Calculated properties

When the (001) face of monoclinic InPdBa (C2/m) (11.4 Å thick film) is calculated with HSE06, the vacuum work function is 2.19 eV. We ran LDA on the (101) face of tetragonal Ir2Nb (I41/amd) (7.7 Å thick film) and found that its vacuum work function is 4.14 eV. We ran r²SCAN on the (0001) face of rhombohedral Ga4Mn3 (R-3m) (19.5 Å thick film) and found that its vacuum work function is 4.56 eV. We ran GGA-PBEsol on the (010) surface of ZrTiN2 (C2/m) (7.8 Å film) and found that its vacuum work function is 3.00 eV.